DFT results

B2GP-PLYP-D3(BJ)//ωB97X-D3(BJ) run on the gas-phase ion-pair formation e⁻ + Zr(OMe)4(NCMe) → Zr(OMe)4⁻ + MeCN⁺ + e⁻, NCMe: acetonitrile (remark: not checked against measurements) finished: thermochemical onset at 0 K = 12.98 eV
r²SCAN+rVV10 run on clean Rh(111), band of the in-plane vibration of H bonded to three Rh (the higher in wavenumber of 2 such; one mode per cell) at the reacting site before the step Me* + H* → CH4 (earlier: CH4 dissociates at a bond to H), 1.0 nm² per periodic cell (remark: such values missed their lab check in r2SCAN+rVV10) finished: harm. freq. = 829 1/cm, harmonic wavenumber with deuterium substituted for hydrogen = 589 1/cm
RPBE on r²SCAN geometries run on hexagonal Ta2AlC (P6_3/mmc), Re diffusing by the vacancy mechanism, substitutional on the Al site, paired with V_Al (remark: the same calculation in r2SCAN missed its lab check; diffusion in real samples may be far faster) finished: activation energy for diffusion including the vacancy formation energy relative to bulk aluminum = 4.01 eV
HSE06 on r²SCAN+rVV10 geometries run on Be-substituted rocksalt SrO (2 Be_Sr per 16-f.u. cell), space group P-1, single quasi-random configuration, relaxed stress-free cell (remark: not checked against measurements) finished: calculated band-gap energy = 5.12 eV
r²SCAN on HSE06 geometries run on antiferrodistortive SrTiO3, substitutional Mn impurity at the Ti site (Mn_Ti), charge -1, spin 2, about C1 symmetry, nucleus: O with 1 Ti at 1.83 Å, 1 Mn at 2.09 Å and 4 Sr at 2.65 to 2.82 Å, 2.09 Å from the atom with the most spin, mean of 2 alike (remark: some of the distortion may be the host's own) finished: CQ(¹⁷O) = -0.48 MHz, Voronoi spin population of the atom = 0.064 electrons
HSE06 + transition-state theory with a kT/h prefactor run on O vacancy near the interface of SiO2 on the ±c polar faces of 4H-SiC, 3.5 Å into the amorphous SiO2 from interface 1, the Si face, (0001), of 4H-SiC against SiO2, total charge 0, reaction: Si-Si + a free H atom → Si• + H-Si, or a bridge of H (remark: one path at one site in one model; the products have a lower arrangement; not checked against measurements) finished: log10 kr (s⁻¹, ZPE-corrected, T = 125 °C) = -11.4, log10 kr (s⁻¹, ZPE-corrected, T = 400 °C) = -1.2
r²SCAN+rVV10 run on vitreous Si4O5N2, reaction Si-N + H2 → Si-H + H-N of one molecule with one Si-N bond, at one 1.8 Å bond picked for a low transition state, with the attacked Si bonded to 3 N and 1 O, and the leaving N to 3 Si at angles of 88° and 129° to the bond, at the transition state (remark: a learned potential made the glass) finished: ν_imag (rest of the glass frozen) = 779 1/cm, separation between the Si under attack and the departing N = 2.25 Å, r(Si_attacked–H_mol) for the molecule's attacking atom = 1.72 Å, H(attacking)–H(transferred) distance = 0.89 Å, leaving N–transferred H separation = 1.53 Å
r²SCAN+rVV10 run on single Hf adatom at a type-A step edge (square microfacet) of Ir(111) finished: relative energy of the lower-edge step site (terrace = 0) = -1.529 eV
r²SCAN run on low-density amorphous InGaZnO4 (4.75 g/cm³), O atom (bonded to 2 In and 2 Ga; to 2 In and 1 Ga without the defect; 3.20 Å from the defect) at two interstitial H from a split H2 (charge 0; as one H on metal and a hydroxyl; the metals nearest to either H are In at 1.7 Å, Zn at 2.4 Å, Zn at 2.4 Å, In at 2.8 Å and Zn at 3.4 Å) (remark: not checked against measurements; a learned potential made the glass; the structure isn't a minimum in HSE06; with the core hole its sign may differ) finished: initial-state O 1s core-level shift (CLS) from the mean O binding energy in the defect-free film = 0.19 eV, O 1s BE shift (initial state only, same atom, defective minus pristine) = 0.16 eV
HSE06 run on ordered Hf0.5Zr0.5O2 (Pc), Al–W defect pair (Al_Hf–W_Hf), polar orthorhombic phase, Hf and Zr in alternate (001) planes, charge -2, spin 3/2, about C1 symmetry, nucleus: Zr with 7 O at 2.05 to 2.29 Å, 3.42 Å from the atom with the most spin (remark: hardly checked against measurements for such a metal; the isotropic part is numerically unsure by about 3 MHz; the isotropic part lacks core polarization) finished: A(⁹¹Zr) principal value (smallest in magnitude) = -3.38 MHz, A(⁹¹Zr) principal value (middle in magnitude) = -3.86 MHz, A(⁹¹Zr) principal value (largest in magnitude) = -4.55 MHz
rev-vdW-DF2 run on surface reaction SiH4_ads → SiH3_ads + H_ads on Mo(110) with 2.7 × 10¹⁴ cm⁻² of preadsorbed N(CH3)2, slab cell with a surface area of 1.12 nm² finished: Si-H separation at the saddle point for the dissociating bond = 1.89 Å, transition-state imaginary-mode wavenumber with immobile slab atoms, sign dropped = 284 1/cm, net atomic Bader charges summed over the adsorbate in the transition state = -0.78 e, zero-point energy correction to the forward activation energy = -0.03 eV
PBEsol on HSE06 geometries run on o-HfO2 (Pca2_1), Ti–H defect pair (Ti_Hf–H_i), charge 0, spin 1/2, about C1 symmetry, nucleus: O with 1 Ti at 2.09 Å and 3 Hf at 2.11 to 2.21 Å, 2.09 Å from the atom with the most spin (remark: the electron may be partly the host's own) finished: isotropic hyperfine parameter a for ¹⁷O = 2.72 MHz, ¹⁷O dipolar hyperfine coupling T (A∥ = a_iso + 2T) = -1.76 MHz, CQ(¹⁷O) = -1.30 MHz, Voronoi spin population of the atom = 0.009 electrons
rev-vdW-DF2 on r²SCAN+rVV10 geometries run on vitreous As2Se3, one N2 molecule (remark: not checked against measurements; a learned potential made the glass) finished: energy of solution at the energetically preferred site (w.r.t. the free gas, negative means bound, median of 5 model cells) = -0.10 eV
HSE06 at r²SCAN's lattice run on beta-Ga2O3 (C2/m), Li on Ga's site next to Si on Ga's site, charge +1, at a 4-fold site of Ga, C1 symmetry finished: mean Si–O distance (defect Si to 2 O neighbours) = 1.632 Å
LAK on r²SCAN geometries run on cubic SrTiO3 (Pm-3m) with La on 12.5% of the Sr sites (2.1×10²¹ cm⁻³), periodic array of neutral dopants, at the undoped r2SCAN lattice, no spin-orbit coupling (remark: the same calculation in HSE06 missed its lab check; forms that distort the whole host were lower) finished: electron optical mass (pristine host, rigid-band model, same carrier concentration) = 0.818 m0, rigid-band unscreened plasma energy of the pristine host at equal electron density = 1.88 eV
r²SCAN + T-matrix run on rutile SnO2 (P4_2/mnm), substitutional Ge impurity at the Sn site (Ge_Sn), uncharged (remark: not checked against measurements) finished: lowest resonant phonon-scattering frequency, sharp or broad, from the scattering phase shifts = 4.2 THz